Calculations on palmierite-type Ba<sub>3</sub>Nb<sub>2</sub>O<sub>8</sub> in R-3m, rhombohedral with DD-r2SCANH with spin-orbit coupling yield an excess of the least direct gap over the band gap by DD-r2SCANH of 0.08 eV.
Calculations on LiSr<sub>2</sub>ReN<sub>4</sub> in P2<sub>1</sub>/m, monoclinic with DD-r2SCANH with spin-orbit coupling yield an excess of the least direct gap over the band gap by DD-r2SCANH of 0.00 eV.
Calculations on In<sub>3</sub>GaO<sub>6</sub> in Ia-3, cubic with DD-r2SCANH with spin-orbit coupling yield an excess of the least direct gap over the band gap by DD-r2SCANH of 0.07 eV.
Calculations on BiScS<sub>3</sub> in R3c, rhombohedral with DD-r2SCANH with spin-orbit coupling yield an excess of the least direct gap over the band gap by DD-r2SCANH of 0.03 eV.
With DD-r2SCANH, we obtain for C3A in R-3, rhombohedral an excess of the least direct gap over the band gap by DD-r2SCANH of 0.07 eV.
With DD-r2SCANH with spin-orbit coupling, we obtain for KLaSiO<sub>4</sub> in Pnma, orthorhombic an excess of the least direct gap over the band gap by DD-r2SCANH of 0.00 eV.
Calculations on zinc monoselenide with DD-r2SCANH with spin-orbit coupling yield an excess of the least direct gap over the band gap by DD-r2SCANH of 0.00 eV.
Calculations on dirubidium peroxide in Immm, orthorhombic with DD-r2SCANH with spin-orbit coupling yield an excess of the least direct gap over the band gap by DD-r2SCANH of 0.08 eV.
With DD-r2SCANH with spin-orbit coupling, we obtain for kesterite-type CZGeSe an excess of the least direct gap over the band gap by DD-r2SCANH of 0.00 eV.
With DD-r2SCANH with spin-orbit coupling, we obtain for zinc aluminum sulfide in I-4, tetragonal an excess of the least direct gap over the band gap by DD-r2SCANH of 0.03 eV.
Calculations on terbium tin oxide in Fd-3m, cubic with DD-r2SCANH (remark: 4f levels left out) yield an excess of the least direct gap over the band gap by DD-r2SCANH of 0.00 eV.
With DD-r2SCANH with spin-orbit coupling, we obtain for Ra<sub>3</sub>Sb<sub>2</sub>O<sub>8</sub> in R-3m, rhombohedral an excess of the least direct gap over the band gap by DD-r2SCANH of 0.00 eV.
With DD-r2SCANH with spin-orbit coupling, we obtain for X1-lanthanum monosilicate an excess of the least direct gap over the band gap by DD-r2SCANH of 0.06 eV.
Calculations on Na<sub>2</sub>CuP in Cmcm, orthorhombic with DD-r2SCANH with spin-orbit coupling yield an excess of the least direct gap over the band gap by DD-r2SCANH of 0.20 eV.
With DD-r2SCANH, we obtain for MgAlSiN3 in Cc an excess of the least direct gap over the band gap by DD-r2SCANH of 0.03 eV.
Calculations on Cs<sub>2</sub>Sn<sub>2</sub>Se<sub>5</sub> in C2/c, monoclinic with DD-r2SCANH with spin-orbit coupling yield an excess of the least direct gap over the band gap by DD-r2SCANH of 0.10 eV.
With DD-r2SCANH with spin-orbit coupling, we obtain for layered perovskite K<sub>2</sub>SrTa<sub>2</sub>O<sub>7</sub> an excess of the least direct gap over the band gap by DD-r2SCANH of 0.41 eV.
With DD-r2SCANH with spin-orbit coupling, we obtain for Hg<sub>4</sub>SeS<sub>3</sub> in P3<sub>1</sub>21, trigonal an excess of the least direct gap over the band gap by DD-r2SCANH of 0.04 eV.
Calculations on SiAs<sub>4</sub>S<sub>8</sub> in F-43m, cubic with DD-r2SCANH with spin-orbit coupling yield an excess of the least direct gap over the band gap by DD-r2SCANH of 0.76 eV.
With DD-r2SCANH with spin-orbit coupling, we obtain for CsZn₄P₃ in P4/mmm an excess of the least direct gap over the band gap by DD-r2SCANH of 0.00 eV.
With DD-r2SCANH with spin-orbit coupling, we obtain for AgGeSiP3 in Cc an excess of the least direct gap over the band gap by DD-r2SCANH of 0.33 eV.
Calculations on Mg<sub>4</sub>ZnSe<sub>5</sub> in R3m, rhombohedral with DD-r2SCANH with spin-orbit coupling yield an excess of the least direct gap over the band gap by DD-r2SCANH of 0.00 eV.
With DD-r2SCANH with spin-orbit coupling, we obtain for LaZn<sub>3</sub>As<sub>3</sub> in Pnma, orthorhombic an excess of the least direct gap over the band gap by DD-r2SCANH of 0.17 eV.
With DD-r2SCANH with spin-orbit coupling, we obtain for K<sub>3</sub>BiTe<sub>3</sub> in P2<sub>1</sub>3, cubic an excess of the least direct gap over the band gap by DD-r2SCANH of 0.08 eV.
With DD-r2SCANH with spin-orbit coupling, we obtain for BaSrInNbO6 in F-43m an excess of the least direct gap over the band gap by DD-r2SCANH of 0.04 eV.
Calculations on Zn4Te3Se in P-43m with DD-r2SCANH with spin-orbit coupling yield an excess of the least direct gap over the band gap by DD-r2SCANH of 0.00 eV.
Calculations on cadmium germanium diphosphide chalcopyrite with DD-r2SCANH with spin-orbit coupling yield an excess of the least direct gap over the band gap by DD-r2SCANH of 0.00 eV.
With DD-r2SCANH with spin-orbit coupling, we obtain for hafnium carbodiimide in Pbcn, orthorhombic an excess of the least direct gap over the band gap by DD-r2SCANH of 0.00 eV.
With DD-r2SCANH with spin-orbit coupling, we obtain for Ba<sub>2</sub>BiInS<sub>5</sub> in Cmc2<sub>1</sub>, orthorhombic an excess of the least direct gap over the band gap by DD-r2SCANH of 0.41 eV.
With DD-r2SCANH with spin-orbit coupling, we obtain for brownmillerite-type Sr<sub>2</sub>In<sub>2</sub>O<sub>5</sub> an excess of the least direct gap over the band gap by DD-r2SCANH of 0.00 eV.
With DD-r2SCANH with spin-orbit coupling, we obtain for Y2HfO5 in Cmcm an excess of the least direct gap over the band gap by DD-r2SCANH of 0.12 eV.
With DD-r2SCANH with spin-orbit coupling, we obtain for Ba2YTaO6 in I4/m an excess of the least direct gap over the band gap by DD-r2SCANH of 0.00 eV.